Computed values

InGaZnO4 in the amorphous phase, Ga atom (bonded to 4 O; 3.88 Å from the defect) at an O vacancy holding one H (charge +1; as H on metal; the missing O was bonded to 2 Ga and 1 Zn; nearest metals Ga at 1.8 Å, Zn at 2.0 Å, Ga at 2.8 Å, Zn at 3.2 Å and In at 3.3 Å); HSE06 on r2SCAN geometries (remark: such values missed their lab check; a learned potential made the glass); NQCC C_Q for Ga-71 -12.9 MHz
electron-induced loss of a singly charged hydrogen cation from gas-phase GeH2 leaving neutral GeH and 2 free electrons; r2SCAN-D4//ωB97X-D3(BJ) (remark: not checked against measurements); E_th (thermochemical, 0 K) 16.45 eV